DFT results

| formula | space group | case | functional | remark | result |
|---|---|---|---|---|---|
| (11-20)-oriented V2RhC surface | R3m, No. 160 | 8.5 Å thick layer | PBEsol | - | work function 4.17 eV |
| (101)-oriented Ba5O4 surface | I4/m, No. 87 | 9.3 Å thick layer | HSE06 | doubtful: the smearing may have much effect on the result | calculated band gap 0.00 eV |
| Hf2IrSi2 | C2/m, No. 12 | Al dopant on a Si site, substitution level 1/12 | HSEsol | - | density of states within about 0.4 eV of the Fermi level 0.252 states/eV per atom |
| (110)-oriented AcBr2I surface | Cmcm, No. 63 | 8.9 Å thick layer | HSE06 | - | calculated band gap 3.86 eV |